First-principles data

Crystal & System & Theory & Remark & Result \\
\hline
Al on Si's site with added H near the interface of nitrided SiO2 on the polar faces of 4H-SiC & 3.1 Å into the 4H-SiC from interface 1, the Si face, (0001), of 4H-SiC against nitrided SiO2 & r²SCAN & one site in one model; shallow levels aren't counted & equilibrium defect charge for any Fermi-level position in the band gap of 4H-SiC 0.00 e \\
near-interfacial V_O defect with one H atom added, a-SiO2 on a-InGaZnO4, model #2 & 1.2 Å into the a-InGaZnO4 from interface 1 & HISS & one site in one model; the passivant doesn't stay bonded at the defect; the defect moves or rebonds away from this site; an unsure charge correction; its depth differs with its charge; not checked against measurements & hydrogen binding energy (positive when bound, relative to the free atom) for EF at the bottom of the conduction band of amorphous InGaZnO4 3.12 eV \\
reaction Ti(N(CH3)2)* → Ti(CH3NCH2)* + H* on Si-terminated TiSi(210) (axes b < c < a) & - & rev-vdW-DF2 & this method missed its lab check; the barrier may be too low, as DFT didn't follow the whole path & ETS − EIS, with the adsorbed reactant as initial state 0.72 eV \\
NH2/H-terminated GaN(10-10), with one NH2 per surface Ga and one H per surface N & reaction N-GaMe2* + H → N-GaMe* + CH4 (ligand's removal by a hydrogen atom; following N-H* + GaMe3 → N-GaMe2* + CH4; the grafted Ga is bonded to one N and one NH2 of the surface), 0.99 nm² supercell & rev-vdW-DF2//r²SCAN+rVV10 & not checked against measurements; a higher saddle may lie on the way; a lower path may exist; the saddle covers only part of the step; the saddle may be that of another motion & ΔE‡ (from the adsorbed state) 0.58 eV; relative energy of the transition state (zero = separated reactants) 0.55 eV; reverse barrier from the adsorbed products 2.44 eV; Ea,overall incl. desorption (largest energy increase from any state to a later one) 0.58 eV \\
(Zn, O)-codoped Al0.75Sc0.25N in the layered hexagonal structure (buckling fixed at zero, 2.08% cation and 2.08% anion substitution, respectively) & stress-free, Al35Sc12ZnN47O SQS supercell, one configuration & HSE06 on r²SCAN+rVV10 geometries & this method missed its lab check & computed bandgap energy (counting any defect levels) 3.07 eV \\
reaction SiH(SiH3)2-SiH3 + OH⁻ (Si-Si cleavage, aqueous, Si cluster model) & plus 3 explicit H2O, etchant conc. 1 M, proceeding associatively & ωB97M-V/SMD//B3LYP-D4 & this method missed its lab check & activation free energy at 25 °C (largest rise from the reactants or any earlier minimum) 63.8 kJ/mol; log10 of the pseudo-first-order Eyring rate constant per bond in s⁻¹ at 25 °C and 1 mol/L etchant 1.6; log10 of the bimolecular Eyring rate constant per bond (L mol⁻¹ s⁻¹, 25 °C, dilute limit) 1.6 \\
gas-phase proton-transfer reaction AlCl3 + N2H4 → Al(NH2NH)Cl2 + HCl & - & collision-limit rate theory on CCSD(T)//ωB97X-D3(BJ) & the same calculation in ωB97M-V missed its lab check on rates; no saddle was found, and the real rate may be far lower; the pair may be trapped as a complex; a second search found a slower path, over a saddle & upper bound on log10(k∞/cm³ molecule⁻¹ s⁻¹) at 100 °C -15.2; upper bound on log10(k∞/cm³ molecule⁻¹ s⁻¹) at 200 °C -14.0; upper bound on log10(k∞/cm³ molecule⁻¹ s⁻¹) at 300 °C -13.2; upper bound on log10(k∞/cm³ molecule⁻¹ s⁻¹) at 400 °C -12.6 \\
bare NiSi(010), in the setting Pnma, whose b is the shortest axis & O atom (bonded to 2 Si of the surface) of adsorbed atomic O, coverage 0.89 per nm² & r²SCAN on r²SCAN+rVV10 geometries & the thin slab distorts; the surface is metastable, as it has a lower form; a bond of the surface opens & Bader charge on O in the ground state -1.59 e; atoms-in-molecules (AIM) charge on O with the core vacancy present and its charge counted -0.98 e; screening electrons gained by the adsorbate with the core hole (Bader count, which overstates charge transfer) 0.40 \\
low-density non-crystalline InGaZnO4 (mass density 4.75 g/cm³) & O atom (bonded to 2 In and 1 Ga at 1.85 to 2.18 Å), defect-free, melt-quenched sample 3 & r²SCAN with semicore states & such values missed their lab check; a learned potential made the glass & ¹⁷O C_Q 5.70 MHz \\
anatase TiO2 & Mg substitutional on Ti (Mg_Ti), charge -2, atom: O with 2 Ti at 1.86 to 1.87 Å and 1 Mg at 2.10 Å, 2.1 Å from the defect & PBEsol ΔSCF on r²SCAN geometries & such values missed their lab check & O 1s XPS chemical shift relative to the defect-free host -0.40 eV \\
reaction Ru(dmpd)2(g) + 4 chd(g) → Ru(s) + 4 cyclo[CH2CH2CH2CH2CHCH](g) + 7/3 C6H6(g) & chd: 1,3-cyclohexadiene, dmpd: 2,4-dimethylpentadienyl & rev-vdW-DF2 & this method missed its lab check, putting depositions too far uphill & ZPE-uncorrected reaction energy (electronic energies only) -4.48 eV; reaction free energy at 200 °C with each gas at 1 bar -5.02 eV; reaction free energy at 300 °C with each gas at 1 bar -5.15 eV; reaction free energy at 400 °C with each gas at 1 bar -5.27 eV \\
amorphous Si3N4 at surface coverages of 4.3 nm⁻² for NH2 and 4.3 nm⁻² for NH & band of the antisymmetric Si-N stretch of NH bonded to two Si (one mode per cell), 1.2 nm² surface cell & GGA-PBEsol & not checked against measurements; one small patch, and a learned potential made the glass & integrated IR absorption intensity per cell, polarised along the surface normal 0.6 km/mol \\
a shorted capacitor of tetragonal (P4mm) BaTiO3 (001) between MoO2-ended SrMoO3(001) electrodes & 17 cation planes thick, ending in BaO, cubic perovskite SrMoO3 strained to fit the film, abrupt single-domain model & PBEsol on r²SCAN+rVV10 geometries & the same calculation in r2SCAN+rVV10 missed its lab check; carriers spilled into the film in r2SCAN+rVV10, so barriers and fields reflect a pinned band edge, not the interface; includes any change in the interface's bonding & electron barrier change ΔΦn upon polarization switching (away from the electrode minus toward it) 0.50 eV \\
single Hf atom on a pristine graphene monolayer without a substrate & as adsorbed, periodic sheet model with 72 atoms & r²SCAN+rVV10 & - & work function on the adatom side of the sheet 3.78 eV \\
gaseous InMe2(O2CH)⁺ & doublet, cation of: (formato)dimethylindium & ωB97X-D3(BJ) & - & O-In-O bond angle 61 deg \\
the reaction Me-amd* → CH3NC(CH2)NCH3* + H* on Si-terminated NiSi2(111) & Me-amd: N,N'-dimethylacetamidinate & rev-vdW-DF2 & not checked against measurements & energy of reaction with all species adsorbed separately 0.20 eV \\